{"compound": "clean Ru(0001)", "system": "C atom (in C6H5CoO; bonded to H, 2 C and Co; one of 5 alike) of reacted CoCp(CO)2 (split into C6H5CoO (on Ru) and CO (on Ru)), coverage = 0.99/nm2", "method": "r2SCAN ΔSCF on r2SCAN+rVV10 geometries", "remark": "not checked against measurements; other products may be lower", "initial-state part of the C 1s shift (relative to C bonded to H, 2 C and Co in gaseous CoCp(CO)2, after adding the adsorbate-free surface's work function) [eV]": 0.64}
{"compound": "clean Ta(110)", "system": "C atom (bonded to 3 H and Si; one of 3 alike) of intact adsorbed SiMe3(NMe2), coverage = 0.81/nm2", "method": "r2SCAN ΔSCF on r2SCAN+rVV10 geometries", "remark": "not checked against measurements", "initial-state part of the C 1s shift (relative to C bonded to 3 H and Si in gaseous SiMe3(NMe2), after adding the adsorbate-free surface's work function) [eV]": 1.90}
{"compound": "hydroxylated alpha-phase Al2O3 (0001) with 15.3 × 10¹⁴ bridging OH groups per cm²", "system": "C atom (in a molecule with no bond to the surface; bonded to O and Co; one of 6 alike) of intact adsorbed dicobalt hexacarbonyl tert-butylacetylene, coverage = 0.73/nm2", "method": "r2SCAN ΔSCF on r2SCAN+rVV10 geometries", "remark": "not checked against measurements", "initial-state part of the C 1s shift (relative to C bonded to O and Co in gaseous CCTBA, a mean over 6 such atoms) [eV]": -0.22}
{"compound": "clean In0.5Ga0.5As(110) surface", "system": "C atom (bonded to 3 F and C; one of 2 alike) of intact adsorbed hexafluoroacetylacetone (enol), coverage = 0.69/nm2", "method": "r2SCAN ΔSCF on r2SCAN+rVV10 geometries", "remark": "not checked against measurements; the alloy is an ordered stand-in", "initial-state part of the C 1s shift (relative to C bonded to 3 F and C in gaseous Hhfac, a mean over 2 such atoms) [eV]": -0.57}
{"compound": "dimerized Si(100) (2×1) fully covered by OH/H pairs, one per dimer, with the OH groups in line along one side of the row", "system": "C atom (in C3HCoNO4; bonded to O and Co; one of 3 alike) of reacted Co(CO)3(NO) (turned into C3HCoNO4 (with H from the slab, on Si)), coverage = 0.85/nm2", "method": "r2SCAN ΔSCF on r2SCAN+rVV10 geometries", "remark": "not checked against measurements; the surface is metastable, as it has a lower form; other products may be lower", "initial-state part of the C 1s shift (relative to C bonded to O and Co in gaseous Co(CO)3(NO)) [eV]": -0.70}
{"compound": "clean (100) facet of the cubic polymorph of TaN (distorted structure)", "system": "C atom (bonded to 3 H and Si; one of 3 alike) of intact adsorbed SiMe3(OMe), coverage = 0.65/nm2", "method": "r2SCAN ΔSCF on r2SCAN+rVV10 geometries", "remark": "not checked against measurements; the thin slab distorts; the surface is metastable, as it has a lower form; the slab is probably too thin, so it may be 0.4 eV off; at best metastable, as a reacted form is lower", "initial-state part of the C 1s shift (relative to C bonded to 3 H and Si in gaseous SiMe3(OMe), after adding the adsorbate-free surface's work function) [eV]": 1.19}
{"compound": "hydroxylated α-cristobalite SiO2(101) (single silanols, 4.9 OH/nm²)", "system": "C atom (in C8H17FeN2; bonded to 3 H and C; C-C 1.50 Å) of the adsorbed product of the step O-H* + Fe(iPr-amd)2 → O-Fe(iPr-amd)* + HiPr-amd (iPr-amd = N,N'-diisopropylacetamidinato), coverage = 0.61/nm2", "method": "r2SCAN ΔSCF on r2SCAN+rVV10 geometries", "remark": "not checked against measurements; the product may have lower forms", "initial-state part of the C 1s shift (relative to C bonded to 4 H in gaseous CH4) [eV]": 1.38}
{"compound": "bare Ir(111)", "system": "C atom (in C8H20N2Si; bonded to 2 H, N and C; one of 4 alike) of reacted SiH2(NEt2)2 (split into C8H20N2Si (on Ir) and 2 × H (on Ir)), coverage 0.63 per nm²", "method": "r2SCAN ΔSCF on r2SCAN+rVV10 geometries", "remark": "not checked against measurements; other products may be lower", "initial-state part of the C 1s shift (relative to C bonded to 2 H, N and C in gaseous SiH2(NEt2)2, after adding the adsorbate-free surface's work function) [eV]": 1.80}
{"compound": "hydroxylated monoclinic ZrO2(-111), with 4.5 bridging OH per nm²", "system": "C atom (bonded to 2 C and 2 Co) of intact adsorbed dicobalt hexacarbonyl tert-butylacetylene, coverage 0.75 per nm²", "method": "r2SCAN ΔSCF on r2SCAN+rVV10 geometries", "remark": "not checked against measurements; at best metastable, as a reacted form is lower", "initial-state part of the C 1s shift (relative to C bonded to 2 C and 2 Co in gaseous CCTBA) [eV]": 0.17}